Computed values

## amorphous SiO2 on β-Ga2O3(001), Ga atom (bonded to 4 O at 1.82 to 1.86 Å; 4.6 Å into the β-Ga2O3 from the interface) in a stack
PBEsol ΔSCF on HSE06 geometries results
remark: atoms' shifts narrowly missed their lab check; one small model of the interface
Ga 2p XPS chemical shift from the mean line in the interior of the β-Ga₂O₃ layer: 0.03 eV
initial-state part of the Ga 2p shift (relative to the mean line inside the β-Ga2O3): 0.05 eV
final-state (screening) part of the Ga 2p shift (relative to the mean line inside the β-Ga2O3): -0.02 eV

## Co substituting for Si at the coincidence interface of B20 CoSi(001) with Ti-terminated TiN(111), one antisite atom per 1.15 nm², matched at 6:15 surface cells, rotated by 0°, TiN strained by 1.5% and -2.4%
PBEsol results
remark: the same calculation in r2SCAN missed its lab check; an idealized interface, with no sites tried inside the TiN; the interface was relaxed in a higher electronic state; the conductor would break within itself first
change in work of separation per antisite atom from the Rice–Wang model, antisite on the CoSi fracture surface, negative for embrittlement: 0.61 eV

## gas-phase ion-pair formation e⁻ + Nb(vinyl)Cl4 → Nb(vinyl)Cl3⁺ (rearranged) + Cl⁻ + e⁻
PBE0-D3(BJ)//ωB97X-D3(BJ) results
remark: not checked against measurements
thermochemical threshold at 0 K: 6.88 eV

## the gas-phase dissociative electron attachment e⁻ + CrI → Cr + I⁻
PBE0-D3(BJ)//ωB97X-D3(BJ) results
remark: not checked against measurements
thermochemical threshold at 0 K: -0.37 eV

## clean p(2×2)-reconstructed Ge(100) surface with asymmetric (buckled) dimers after uptake of 0.8 HCl/nm², in-plane supercell area: 1.28 nm2
r2SCAN+rVV10 results
remark: from a provisional projection
⟨ICOHP⟩ of intact Ge–Ge back bonds, before modification, surface Ge sites taking up 1 added Cl: -4.59 eV
avg. ICOHP (Ge–Ge back bonds, intact), after modification, surface Ge bound to 1 added Cl: -4.97 eV

## the aqueous cleavage of the Si-O bond of Si(OSiH3)(OH)2-OSiH3 (a cluster model of SiO2) by OH⁻, 3 further explicit waters, etchant at 1 mol/L, associative path
PBE0-D3(BJ)/SMD//B3LYP-D4 results
remark: this method missed its lab check
reactant-complex free energy at 25 °C, referenced to the free reactants: -17.4 kJ/mol
ΔG_TS1 referenced to the separate reactants (Si–O bond making and H transfer, T = 25 °C): 44.6 kJ/mol
Gibbs energy of the addition intermediate at 25 °C measured from the isolated reactants: 8.4 kJ/mol
ΔG‡(TS2) with respect to the separated reactants for Si–O bond scission at 25 °C: 30.6 kJ/mol
relative Gibbs energy of the post-reaction complex (25 °C, separated reactants as zero): -19.7 kJ/mol

## reaction [Bi(H₂O)₈]³⁺ + C₂O₄²⁻ ⇌ [Bi(C₂O₄)(H₂O)₆]⁺ + 2 H₂O in aqueous solution, ligand, in any protonation state: oxalate
r2SCAN-D4/SMD//B3LYP-D4 with no outer waters results
remark: the same calculation in ωB97M-V/SMD missed its lab check; the method's mean absolute error on like measurements is 8.8 log units
log K for binding at 25 °C: 19.9

## bare Mo(110) slab, tricarbonyl(trimethylenemethane)ruthenium adsorbed on a full inhibitor layer of acetylacetone (enol) (bound by Hacac → C5H7O2* + ½ H2; 3.3 per nm²), 1.54 nm² periodic slab model
r2SCAN+rVV10 results
min. d(H···H) between adsorbate and inhibitor: 2.11 Å
h(Ru) of the precursor above the uppermost heavy atom of the unperturbed layer: 3.0 Å
Bader net charge of the adsorbate: -0.01 e

## otherwise H-terminated Si₀.₅Ge₀.₅(001)-(2×1), coherently strained to Si (−2.0% strain), reaction Si2H6(g) → SiH3* + SiH3* (dissociative adsorption) at the two atoms of one dimer (bare Ge and bare Ge), 2.36 nm² simulation cell
RPBE//r2SCAN+rVV10 results
remark: not checked against measurements; one random arrangement of the alloy
precursor-state adsorption energy before reaction (negative = bound): 0.33 eV
energy of reaction, from isolated reactants to product: -1.18 eV

## neutral loss of NH₂ on electron ionization of gaseous GaH(NH₂) (products: GaH⁺ + NH₂ + 2 e⁻)
B2GP-PLYP-D3(BJ)//ωB97X-D3(BJ) results
remark: not checked against measurements
thermochemical threshold at 0 K: 10.57 eV

## molybdenum disilicide (I4/mmm), vacancy-mediated migration of tantalum, replacing molybdenum, with a molybdenum-site vacancy as its partner
PBEsol on r2SCAN geometries results
remark: the same calculation in r2SCAN missed its lab check; may not be converged with the cell's size; a structure wasn't relaxed in its final electronic state; an upper bound
activation energy of diffusion at a fixed vacancy concentration: 6.21 eV

## H⁺ dissociation from aqueous [RuO₃(OH)(H₂O)]⁻ to form [RuO₃(OH)₂]²⁻
LC-ωPBE-D3(BJ)/SMD//B3LYP-D4 with no outer waters and a literature proton hydration energy results
remark: the same calculation in ωB97M-V/SMD missed its lab check; the method's mean absolute error on like measurements is 4.1 log units
acid ionization constant (pK_a) at 25 °C: 12.6

## gaseous InMe2(SiMe3)
PBE0-D3(BJ) results
dipole moment: 0.73 D
energy of the highest-lying occupied molecular orbital: -6.22 eV
computed HOMO-LUMO separation: 4.89 eV
zero-point vibrational energy (ZPVE): 475.3 kJ/mol
S°_298: 519 J/(mol K)
calculated harmonic wavenumber of the strongest IR absorption band: 862 cm⁻¹

## Ga₂O₃ in the amorphous state, O atom (bonded to 3 Ga at 1.85 to 1.98 Å) (the lower in coupling of 2 such), pristine, quenched model 3
LAK on r2SCAN geometries results
remark: such values missed their lab check; a learned potential made the glass
¹⁷O QCC (C_Q): -3.32 MHz

## Si(100)-(2×1), with one Cl on each dimer atom, etch step (*Si)SiCl3 + HCl(g) → *SiH + SiCl4(g) (HCl breaking the last Si-Si back bond; once the site has reacted with 2 Cl2; Ge in place of one of the site's Si neighbours), 1.18 nm² cell
r2SCAN+rVV10 results
remark: not checked against measurements; includes the strain of a crowded layer; other bonds change too
ΔE_r from isolated reactants to desorbed products: -2.95 eV
final-state energy before desorption, relative to the separated reactants: -3.27 eV
desorption energy (E_des) of the gas-phase product: 0.32 eV

## an extra Ru atom in amorphous MoN, relaxed from the largest voids, mean over sites
r²SCAN results
remark: this method missed its lab check; a learned potential made the glass; a lower path may be missing; single hops understate the barrier to diffusion
lowest single-hop migration barrier: 1.56 eV
dissolution energy at the saddle point of the lowest-barrier hop, relative to bulk Ru: 2.49 eV

## amorphous indium gallium zinc oxide with an atomic ratio of In:Ga:Zn = 3:1:2, Zn atom (bonded to 4 O; 3.31 Å from the defect) at interstitial H (charge +1; as a hydroxyl; nearest metals Zn at 2.3 Å, Ga at 2.4 Å, Zn at 2.7 Å, In at 2.8 Å and Ga at 2.9 Å)
r²SCAN results
remark: not checked against measurements; a learned potential made the glass; without the cell's charged background, about 0.2 eV higher per unit of positive charge; with the core hole its sign may differ
initial-state Zn 1s core-level shift (CLS) from the mean Zn binding energy in the defect-free film: 0.00 eV
initial-state Zn 1s core-level binding energy shift relative to the same atom in the defect-free structure: 0.04 eV

## dissociation of adsorbed CH₃CH(CH₃)CH₃ into adsorbed CH₃CH(CH₂)CH₃ and H on the Al/Co-terminated CoAl(110) surface
optB88-vdW//rev-vdW-DF2 results
remark: the same calculation in rev-vdW-DF2 missed its lab check
forward activation barrier from the adsorbed reactant: 0.81 eV
transition-state energy relative to the gas-phase reactant: 0.27 eV

## β-Ga2O3 (C2/m) with Sn on 2.5% of the Ga sites (9.5×10²⁰ cm⁻³), periodic array of neutral dopants, site beside 6 O, at the undoped r2SCAN lattice, no spin-orbit coupling
TASK on r2SCAN geometries results
remark: not checked against measurements
Fermi level relative to the conduction band minimum of the undoped host at the same electron concentration with a jellium background: 0.976 eV

## MgO (Fm-3m), interstitial C, neutral, 2 unpaired electrons, 1e20 defects/cm³, 300 K, relaxation-time approximation
PBEsol (partly with r2SCAN force constants) + T-matrix and Boltzmann transport results
remark: the same calculation in r2SCAN missed its lab check; leaves out scattering by the defect's spin or reorientation
frequency below which phonons contribute 50% of κ_L: 5.7 THz
mean free path below which phonons carry 50% of the heat: 30 nm

## amorphous HfO₂ with 6.7 OH per 100 Å² of surface, trimethoxy(phenyl)silane adsorbed, cell footprint 1.19 nm², gas pressure set to 10 Pa
transition-state theory on optB88-vdW//r2SCAN+rVV10 results
remark: not checked against measurements; includes a surface proton's move; one patch of a glass that a learned potential made
log10(equilibrium coverage) of the molecularly adsorbed species at 250 °C, as a fraction of sites and with reactions neglected: -2.5

## CHCC surface species on a NbSi₂(101̄2) slab with silicon termination
rev-vdW-DF2 results
remark: this method missed its lab check; the surface itself rearranges
formation energy ΔE_f with respect to gaseous CH₄ and H₂: 3.55 eV

## amorphous Si₃N₄ surface with 4.3 NH₂ nm⁻² and 4.3 NH nm⁻², Mo(CO)6 adsorbed on a full inhibitor layer of 1,2,4-triazole (bound by triazole + NH2* → C2H2N3* + NH3; 3.4 per nm²), cell footprint 1.16 nm², gas pressure set to 10 Pa
transition-state theory on rev-vdW-DF2//r2SCAN+rVV10 results
remark: not checked against measurements; one patch of a glass that a learned potential made; the slab has a lower form; with estimated vibrations
log10(equilibrium coverage) of the molecularly adsorbed species at 250 °C, as a fraction of sites and with reactions neglected: -8.2

## gas-phase reaction GaH2(iPr) → GaH2 + iPr
a collision-limit estimate on ωB97M-V//PBE0-D3(BJ) results
remark: not checked against measurements
log10(k∞,max/s⁻¹) at 200 °C: -11.7
log10(k∞,max/s⁻¹) at 300 °C: -6.4
log10(k∞,max/s⁻¹) at 400 °C: -2.7

## supported Ni_4 cluster on θ-TaN(0001) terminated by a complete NH layer at the next N positions, lowest-energy geometry found, no chemical reaction with the support
PBEsol results
remark: the same calculation in r2SCAN+rVV10 missed its lab check; a much lower form may have been missed; rests on an intact structure that is metastable against reacting with the surface; an idealized termination
energy cost of splitting off one atom as an isolated adatom: 1.04 eV

## bare Cu(111) slab, inhibitor layer of benzenethiol (bound by PhSH → C6H5S* + ½ H2), 1.48 nm² periodic slab model
r2SCAN+rVV10 results
remark: this method missed its lab check on layers' densities and losses
incremental reaction energy per molecule from 4 to 4.7 molecules per nm²: -1.20 eV

## reaction CoF(CO)(g) → CoF(g) + CO(g)
CCSD(T)//ωB97X-D3(BJ) results
remark: not checked against measurements; a ground state's spin is unsure
D_0: 2.07 eV

## α-Al2O3 (R-3c), Hf on Al's site next to interstitial H, charge 0, atom: O with 3 Al at 1.85 to 1.94 Å and 1 Hf at 2.01 Å, 2.0 Å from the defect
HSE06 ΔSCF on r2SCAN geometries results
remark: such values missed their lab check
E_B(O 1s) − E_B(O 1s, perfect crystal): 0.05 eV

## monoclinic (P21/c) HfO2 with Nd on 12.5% of the cation sites and compensating vacancies on 3.12% of the O sites, stress-free, one quasi-random Hf28Nd4O62 cell
r²SCAN results
remark: not checked against measurements
smallest pseudocubic lattice constant: 5.182 Å
middle pseudocubic lattice parameter: 5.229 Å
longest cell edge in the pseudocubic setting: 5.342 Å

## amorphous In-Zn oxide (In:Zn = 1:5), Zn atom (bonded to 3 O; to 4 O without the defect; 3.99 Å from the defect) at an O vacancy (charge +2; the missing O was bonded to 4 Zn; nearest metals Zn at 1.9 Å, Zn at 2.0 Å, Zn at 2.1 Å, Zn at 2.5 Å and Zn at 2.9 Å)
r²SCAN results
remark: not checked against measurements; a learned potential made the glass; without the cell's charged background, about 0.2 eV higher per unit of positive charge; with the core hole its sign may differ
initial-state Zn 1s core-level shift (CLS) from the mean Zn binding energy in the defect-free film: 1.02 eV
initial-state Zn 1s core-level binding energy shift relative to the same atom in the defect-free structure: 0.80 eV

## CH₂CHCHCH(ads) → CH₂CHCCH(ads) + H(ads) on the Ru(101̄5) surface
harmonic transition-state theory on r2SCAN+rVV10//rev-vdW-DF2 results
remark: the same calculation in rev-vdW-DF2 missed its lab check on barriers
log10 of the rate constant of the forward reaction in s⁻¹ at 200 °C: 9.5
log10 of the rate constant of the forward reaction in s⁻¹ at 300 °C: 10.1
log10 of the rate constant of the forward reaction in s⁻¹ at 400 °C: 10.6
lg(k_rev/s⁻¹) at 300 °C, site-normalised, unit coverages: 5.3

## wurtzite Al₀.₆₇Sc₀.₃₃N(0001) film sandwiched between Ti-terminated TiN(111) electrodes under short-circuit conditions, 8 cation layers thick, ordered alloy with minority cations in zigzag chains, rock-salt TiN strained to match the film, abrupt interfaces, single domain
PBEsol on r2SCAN+rVV10 geometries results
remark: the same calculation in r2SCAN+rVV10 missed its lab check; the electrode is strained by up to 5.6%; includes any change in the interface's bonding
n-type Schottky barrier for P away from the electrode relative to P toward it: -0.95 eV